DFT results

Within DFT (PBEsol), Ga substituting for Al (site 1 of 2) in WRu4Al3 [I4/mmm] (1 in 12) is found to have a density of states within about 0.4 eV of the Fermi level of 0.383 states/eV per atom.